HfCp2Me2 adsorbed on amorphous Al2O3 with 7.2 OH per nm², coverage 0.90 per nm², intact | RPBE-D3//r²SCAN+rVV10 (remark: not checked against measurements; one small patch, and a learned potential made the glass; the surface is metastable, as it has a lower form) | adsorption energy (negative if bound): -1.00 eV